Computed values

Formula & Case & Functional & Calculated band gap [eV] \\
\hline
GeS & sheet, +1.5% biaxial strain in its plane & RPBE & 1.97 \\